{"formula": "methylated amorphous SiO2 (a model of SiOCH), with 2.8 Si-CH3 and 1.4 OH per nm², carrying the product of O-H* + Mo(cht)(CO)3 → O-Mo(CO)3(cht·H)*", "case": "reaction Mo(CO)3(cht·H)* + H2 → MoH(CO)3(cht·H)* + H* (with that H on an atom that held the fragment), 1.45 nm² cell, gas at 10 Pa", "xc": "transition-state theory on optB88-vdW//r2SCAN+rVV10", "remark": "not checked against measurements; a higher saddle may lie on the way; one patch of a glass that a learned potential made; the precursor's own reaction is doubtful; the slab may have a lower form; with estimated vibrations", "log10 of the rate constant from the adsorbed state in s⁻¹ at 250 °C": 0.4}
{"formula": "amorphous HfO2 surface bearing 6.7 OH groups per nm²", "case": "reaction O-H* + HfCl4 → O-HfCl3* + HCl at a full inhibitor layer of 1,2-ethanedithiol (bound by ethanedithiol + OH* → C2H5S2* + H2O; 3.3 per nm²), 1.19 nm² cell, gas at 10 Pa", "xc": "transition-state theory on ωB97M-V//r2SCAN+rVV10", "remark": "not checked against measurements; an unconfirmed saddle; one patch of a glass that a learned potential made; with estimated vibrations", "log10 of the rate constant from the adsorbed state in s⁻¹ at 250 °C": 2.0}